tellurium(VI) oxide (TeO3) in Pna21 | DFT-r2SCAN | formation energy from the elements -0.9 eV per atom [observed: TeO3 (R-3c): formation enthalpy -352 kJ/mol]
CuInTiZn in Pmmm | DFT-r2SCAN | formation energy from the elements -0.1 eV per atom
In3Pt4SiY2 in P-4m2 | DFT-r2SCAN | first-neighbor distance r(Pt–In) 2.60 angstrom | first-neighbor distance r(Pt–Si) 2.60 angstrom | first-neighbor distance r(Y–Pt) 3.18 angstrom
BiIn2Te4 in I4/m | r2SCAN+rVV10 | E(VB) − E(VB−1) in the spin channel of the valence-band maximum 0.08 eV